* B4 ZnO, O-site B (B_O), charge +3, B relaxed off the site, like an interstitial beside a vacancy: HSE (remark: from a small supercell, whose images affect the defect strongly; the force constants are rough) on-site force constant of B along the softest direction 14.0 eV/Å², on-site force constant of B along the intermediate principal axis 37.9 eV/Å², B self-force constant along the stiffest principal axis 49.1 eV/Å²
* vacancy of B beside O on N's site in free-standing monolayer h-BN: r2SCAN+rVV10 with spin–orbit coupling (remark: the conduction band edge is a weakly bound state; such values missed their lab check) (0/-) thermodynamic transition level below the conduction band edge 2.85 eV
* 4H-SiC [P63mc], Ru on Si's site, 4H polytype, hexagonal (h) Si site, charge +1, 1 unpaired electron, no free-carrier scattering, 1e20 defects/cm³: PBEsol (partly with r2SCAN force constants) + T-matrix and Boltzmann transport (remark: the same calculation in r2SCAN missed its lab check on dopants that give free carriers; leaves out scattering by the defect's spin or reorientation; rough, as its electronic state depends on the k-points; the force constants are rough; sensitive to a small gap between the defect's levels) mode-averaged phonon scattering rate at 2 THz due solely to defect-induced mass disorder 0.70 ns⁻¹, mode-averaged phonon scattering rate at 3 THz due solely to defect-induced mass disorder 5.2 ns⁻¹, mode-averaged phonon scattering rate at 4 THz due solely to defect-induced mass disorder 33 ns⁻¹, mode-averaged phonon scattering rate at 6 THz due solely to defect-induced mass disorder 300 ns⁻¹, mode-averaged phonon scattering rate at 8 THz due solely to defect-induced mass disorder 76 ns⁻¹, mode-averaged phonon scattering rate at 12 THz due solely to defect-induced mass disorder 60 ns⁻¹
* the gas-phase protolysis ScCp2Cl + CH3OH → Sc(CH3O)CpCl + CpH: transition-state theory with Eckart tunneling on ωB97M-V//ωB97X-D3(BJ) (remark: this method missed its lab check on rates) log10 P_rxn (per collision, T = 100 °C, high-pressure limit) -10.5, log10 P_rxn (per collision, T = 200 °C, high-pressure limit) -9.5, log10 P_rxn (per collision, T = 300 °C, high-pressure limit) -8.9, log10 P_rxn (per collision, T = 400 °C, high-pressure limit) -8.4
* m-Hf₀.₅Zr₀.₅O₂ (1̄11) slab in vacuum (P21/c, 6 cation layers), Hf and Zr in alternate planes, bare, doped with 1 Ca for Hf and 1 O vacancy per 44 Å² cell, dopants in the outermost cation layer: r2SCAN+rVV10 (remark: not checked against measurements) energy of solution per Ca ion, rock-salt CaO taken up, monoclinic HfO₂ given off -0.612 eV per Ca, doping-induced change in the vacuum level difference (dopant-side surface minus opposite surface) -0.84 eV
* amorphous Ga-Zn mixed oxide with a molar Ga-to-Zn ratio of 2:1, O atom (neighbours Ga at 1.83 Å (which has 4 O), Zn at 1.93 Å (4 O), Ga at 2.10 Å (5 O)), defect-free, quenched sample 6, 1 eV broadening, energy scale calibrated to ZnO's measured peak: r2SCAN with a full core hole (remark: not checked against measurements; a learned potential made the glass) absolute height of the 1st of 3 peaks in the oxygen K-edge absorption spectrum 1.00 Mb, oxygen K-edge photoabsorption cross section at peak 2 of 3 0.94 Mb, σ_abs at the 3rd of 3 O K-edge peaks 0.46 Mb
* reaction Rh(CH₂CHCH₂)(CO)₂* → Rh(CO)₂* + CH₂CHCH₂* on Al/Rh-terminated RhAl(110) precovered with 2.0 CH₃CH(CH₂)CH₃ per nm², 1.01 nm² cell: harmonic transition-state theory on rev-vdW-DF2 (remark: this method missed its lab check on clean surfaces' barriers; the layer rearranges into a higher form than its reference, and a lower one may exist; may be too fast, as any rise to the separated fragments isn't counted) log10 of the forward rate constant in s⁻¹ at 200 °C 7.1, log10 of the forward rate constant in s⁻¹ at 300 °C 8.2, log10 of the forward rate constant in s⁻¹ at 400 °C 9.0, base-10 logarithm of the reaction probability per incident gas molecule at 300 °C, if not blocked by the layer 0.0
* amorphous In-Zn mixed oxide with a molar In-to-Zn ratio of 1:1, O atom (bonded to 3 In and 1 Zn; 3.51 Å from the defect) at interstitial H (charge -1; as a hydroxyl; nearest metals Zn at 2.3 Å, In at 2.5 Å, Zn at 2.5 Å, Zn at 2.7 Å and In at 3.0 Å): r²SCAN (remark: such values missed their lab check; a learned potential made the glass; it may ionize in a larger cell; metals trap two of the electrons, and in HSE06 such forms are almost never as stable as charge +1; includes a lasting rearrangement of the glass) ¹⁷O quadrupolar coupling constant C_Q -3.07 MHz, quadrupolar asymmetry parameter η_Q 0.34
* copper interstitial near the heterointerface of an amorphous HfO₂ film on amorphous InGaZn₄O₇, 1.7 Å into the amorphous InGaZn4O7 from interface 2, bonded to 4 O at charge +3, bonded to 3 O + 2 Zn at charge +1: HSE (remark: one site in one model; one charge is only metastable; the glass itself may hold the carrier; includes a wider rearrangement of the stack; the defect moves or rebonds away from this site; its depth differs with its charge) (+2/+1) charge transition level above the a-InGaZn₄O₇ VBM 2.55 eV, (+2/+1) charge transition level below the CBM of amorphous InGaZn₄O₇ -0.08 eV, (+2/+1) charge transition level above the a-HfO₂ VBM 2.57 eV, (+2/+1) charge transition level below the CBM of amorphous HfO₂ 2.98 eV
* gaseous B(OH), name: hydroxoboron: binary-encounter-Bethe (BEB) theory on G0W0 levels//ωB97X-D3(BJ) (remark: not checked against measurements) total ionization cross section at an incident electron energy of 70 eV 3.84 Å², total ionization cross section at an incident electron energy of 100 eV 3.77 Å², total ionization cross section at an incident electron energy of 200 eV 3.06 Å², total ionization cross section at an incident electron energy of 500 eV 1.84 Å², total ionization cross section at an incident electron energy of 1000 eV 1.13 Å²
* NiCp(NO) adsorbed on Ni/Si-terminated NiSi(111) precovered with 5.2 CH3 per nm², 1.16 nm² cell: RPBE//rev-vdW-DF2 (remark: the same calculation in rev-vdW-DF2 missed its lab check on clean surfaces; the layer rearranges into a higher form than its reference, and a lower one may exist; an adsorbed state may be short-lived) ΔE_ads (negative for stable adsorption) 1.47 eV, change in adsorption energy relative to the clean surface (positive = weaker binding) 2.79 eV
* Pd at the Mo/TiN coincidence phase boundary, (110) plane of Mo against the N-terminated (111) plane of TiN, substituting for Mo 2.9 Å from the interface plane, one solute atom per 0.98 nm², matched at 14:13 surface cells, rotated by 0.8°, TiN strained by 0.2% and -2.7%: r²SCAN (remark: not checked against measurements; an idealized interface, with no sites tried inside the TiN) segregation energy relative to a substitutional site in bulk Mo (negative = favorable segregation) -0.75 eV
* t-Hf₀.₅Zr₀.₅O₂(100) (space group P42/nmc) between Ta-terminated TaN(111) electrodes in short circuit, 8 cation planes thick, ordered alloy, clamped to the polar phase's lattice, pseudocubic indices, fourfold axis in the plane along the polar phase's long axis, rock-salt TaN strained to fit the film, abrupt single-domain model: r2SCAN+rVV10 (remark: not checked against measurements; some inner layers became distorted; an electrode reconstructed; rough, as the potential in the film isn't linear) magnitude of the out-of-plane electric field in the film 0.3 MV/cm
* monoclinic HfO₂(001) surface after amination, with 3.8 bridging NH₂ per nm² and 3.8 bridging OH per nm², band of the O-H stretch of hydrogen-bonded OH bonded to two Hf (3 modes per cell) at the reacting site before the step N-H* + MoO2Cl2 → N-MoO2Cl* + HCl, 1.1 nm² cell: GGA-PBEsol (remark: such values missed their lab check in r2SCAN+rVV10) intensity-weighted band center in the harmonic approximation 2796 cm^-1
* SiMeCl3 adsorbed on bare monoclinic ZrO2(-111), coverage 0.75 per nm², reacted: split into SiCH3Cl2 (on O and Zr) and Cl (on Zr), 1 Si-Cl bond opened: rev-vdW-DF2//r2SCAN+rVV10 (remark: not checked against measurements; other products may be lower) reactive adsorption energy from the gas (negative if exothermic) -2.53 eV
* Ru [P63/mmc], Al-Ti pair (Al on Ru's site and Ti on Ru's site), 96-site supercell: RPBE on rescaled r2SCAN geometries (remark: the same calculation in r2SCAN missed its lab check on indium's pairs in Cu and Ag) E_bind for the most energetically favourable geometry found (positive if bound) 0.039 eV
* β-Ga₂O₃ [C2/m], O vacancy adjacent to Ga-site Li (V_O–Li_Ga), charge -1, spin 1/2, on the O site with 3 Ga at a mean 1.91 Å and the Ga site with 6 O at a mean 2.00 Å, about C1 symmetry, nucleus: O with 3 Ga at 1.85 to 1.91 Å, 3.45 Å from the atom with the most spin: HSE (remark: this charge is never the stable one) ¹⁷O principal hyperfine coupling constant (smallest in magnitude) -12.0 MHz, intermediate-magnitude principal value of the ¹⁷O hyperfine tensor -12.1 MHz, ¹⁷O HFC principal value A_ii (greatest in magnitude) -18.6 MHz, A_iso^core(¹⁷O) 1.38 MHz
* amorphous In-Ga oxide (In:Ga = 1:2), O atom (bonded to 2 In and 1 Ga; 3.01 Å from the defect) at an O vacancy (charge +2; the missing O was bonded to 3 Ga; nearest metals Ga at 1.9 Å, Ga at 2.1 Å, Ga at 2.4 Å, Ga at 3.1 Å and In at 3.3 Å): r²SCAN (remark: such values missed their lab check; a learned potential made the glass) ¹⁷O quadrupolar coupling constant C_Q 5.88 MHz, quadrupolar asymmetry parameter η_Q 0.37
* gas-phase reaction CrO₂Cl₂ + CH₃CH(CH₃)OH → CrO₂(CH₃CH(CH₃)O)Cl + HCl: ωB97M-V//ωB97X-D3(BJ) (remark: this method missed its lab check on activation energies) activation enthalpy at 298 K relative to the separated reactants on the singlet surface 48.2 kJ mol⁻¹
* zinc-blende GaP [F-43m], Zr on Ga's site, charge -1, spin 1, about Td symmetry, nucleus: P with 3 Ga at 2.33 to 2.34 Å and 1 Zr at 2.51 Å, 2.51 Å from the atom with the most spin, mean of 4 alike: DD-PBE0 on HSE06 geometries (remark: a mean over unlike nuclei or directions; the isotropic part lacks core polarization) A_iso(³¹P) -40.8 MHz, b(³¹P) (A∥ = a + 2b) -0.93 MHz
* (Sc, Li) co-doped rutile TiO₂ (1 Ti-site Sc and 1 interstitial Li in 16 f.u.), lowest arrangement found, stress-free, space group P1, the ideal rutile cell's axes a ≤ b: PBEsol on r2SCAN+rVV10 geometries (remark: not checked against measurements; the rutile cell can't hold a distortion that may lower it) mean Born effective charge Z*_aa of Ti 5.88 e, mean titanium dynamical effective charge along the b axis 6.01 e, average c-axis Born charge of titanium 7.32 e, mean Born effective charge Z*_aa of Sc 4.50 e, mean scandium dynamical effective charge along the b axis 4.50 e, average c-axis Born charge of scandium 5.09 e
* gaseous ZnEt2(py), name: diethyl(pyridine)zinc: binary-encounter-Bethe (BEB) theory on G0W0 levels//ωB97X-D3(BJ) (remark: not checked against measurements) ⟨σ_ion v⟩ for Maxwellian electrons at kT_e = 2 eV 9.7e-16 m³/s, ⟨σ_ion v⟩ for Maxwellian electrons at kT_e = 3 eV 6.7e-15 m³/s, ⟨σ_ion v⟩ for Maxwellian electrons at kT_e = 5 eV 4e-14 m³/s, ⟨σ_ion v⟩ for Maxwellian electrons at kT_e = 10 eV 2e-13 m³/s
* AlN [F4̄3m], titanium replacing aluminum at the intrinsic stacking fault on the (111) plane, charge +1: PBEsol on rescaled r2SCAN geometries (VASP) (remark: not checked against measurements; uncertain by about 0.02 eV from the potential step across the fault) dopant segregation energy at the site closest to the fault plane, taken from the side of the polar fault with the lower dopant energy, negative values meaning segregation is favored 0.235 eV, minimum segregation energy over sites near the planar fault, for the side of the polar fault on which the defect has the lower energy, negative if bound to the fault 0.026 eV
* H loss from CH₃CH₂CH₂CH₃* to give CH₃CH₂CH₂CH₂* and H* on the Si-terminated (210) facet of HfSi (axis convention b < c < a): harmonic transition-state theory on optB88-vdW//rev-vdW-DF2 (remark: the same calculation in rev-vdW-DF2 missed its lab check on barriers) log10 of the forward rate constant in s⁻¹ at 200 °C 2.0, log10 of the forward rate constant in s⁻¹ at 300 °C 3.8, log10 of the forward rate constant in s⁻¹ at 400 °C 5.0, log10 of the reverse reaction rate per site in s⁻¹ at unit coverages and 300 °C 9.3, log10 γ at 300 °C, γ = reaction probability per gas-surface collision -7.1
* bulk AlSb (F-43m) in which 3.12% of the aluminum sites are occupied by cadmium (impurity density 5.4×10²⁰ cm⁻³), periodic array of neutral dopants, at the undoped r2SCAN+rVV10 lattice, no spin-orbit coupling: LAK on r2SCAN geometries (remark: the same calculation in HSE06 missed its lab check) calculated E_g(charged) − E_g(neutral) for the undoped host with as many holes in jellium 0.014 eV, hole optical effective mass (undoped host, same hole concentration, jellium background) 0.422 m₀, unscreened ħω_p (undoped host, same hole concentration in jellium) 1.32 eV
* the reaction CHCCHCC* → CCCHCC* + H* on Al/Co-terminated CoAl(110) precovered with 4.4 O per nm², 0.91 nm² cell: rev-vdW-DF2 (remark: this method missed its lab check on clean surfaces' barriers; counts from the reactant's rearranged layer) ΔΔE_TS (covered − clean, each vs. gas phase) 0.06 eV
* bare Ta(110), ordered monolayer of the phosphonic acid C12H11O3P (R-PO(OH)2 → RPO3H* + ½ H2, R = biphenyl-4-yl), 5.21 molecules per nm², 2 per cell: BEEF-vdW on rev-vdW-DF2 geometries (remark: this kind of calculation missed its lab check; such changes were mostly too negative; a proton has passed between the heads, so the equation gives their average form) change in work function after coating (Δφ) -2.72 eV
* Si₃Ge (space group P-4m2) in which Mg replaces 2.08% of the Si atoms (7.5×10²⁰ cm⁻³), ordered alloy, periodic array of neutral dopants, site beside 2 Si and 2 Ge, at the undoped r2SCAN lattice, site symmetry mm2, no spin-orbit coupling: LAK on r2SCAN geometries (remark: not checked against measurements; its carriers are neither clearly free nor bound; the valence band edge is ill-defined) shift on doping of the fourth-lowest level into which the valence band edge splits (minority spin) 0.453 eV, spectral weight of the fourth-lowest level into which the valence band edge splits (minority spin) 30 %
* ferroelectric Pca2_1 Hf₀.₅Zr₀.₅O₂(001) film sandwiched between W(110) electrodes under short-circuit conditions, 8 cation planes thick, ordered alloy, bcc W strained to fit the film, abrupt single-domain model, polarization counted from cubic fluorite, with V in place of all the outermost cations and 1/2 O added for each outermost cation at its top interface, polarized away from the top interface, at the interface that the polarization points away from: r2SCAN+rVV10 (remark: not checked against measurements; the film reconstructed here) interfacial separation (outermost film cations to first electrode plane) 2.70 Å, rumpling of the electrode's first atomic plane 0.27 Å, Bader charge per unit area of the electrode half nearer the interface 7.66 e/nm², average Bader charge of the film's outermost O atoms -1.13 e, maximum vertical offset Δz of the film's O from its outermost cations (positive toward the electrode) 1.49 Å
* amorphous oxide with a metal composition of In:Ga:Zn = 5:1:3, O atom (of a hydroxyl; neighbours Zn at 2.09 Å (which has 5 O), In at 2.13 Å (5 O), In at 2.49 Å (5 O); H at 1.002 Å; 1.0 Å from the defect) at interstitial H (charge -1; as a hydroxyl; nearest metals Zn at 2.3 Å, Zn at 2.4 Å, In at 2.5 Å, Zn at 2.7 Å and Ga at 2.8 Å): LAK ΔSCF on r2SCAN geometries (remark: a learned potential made the glass; the structure isn't a minimum in HSE06; it may ionize in a larger cell; metals trap two of the electrons, and in HSE06 such forms are almost never as stable as charge +1; includes a lasting rearrangement of the glass; without the cell's charged background, about 0.2 eV higher per unit of positive charge) ΔBE(O 1s) relative to the O mean in the defect-free film 1.38 eV
* Al₇BN₈ [Cm], B-site Gd (Gd_B), an ordered alloy: r²SCAN distance between Gd and its nearest neighbor N in the +1 charge state 2.20 Å, off-center displacement of Gd (charge state +1) 0.12 Å, distance between Gd and its nearest neighbor N in the 0 charge state 2.20 Å, off-center displacement of Gd (charge state 0) 0.17 Å
* bulk MgF2 [P42/mnm], etch reaction MgF2(s) + CH3CN(g) → MgF2(CH3CN)(g): r2SCAN+rVV10 overall reaction energy, normalised to the number of atoms removed 3.28 eV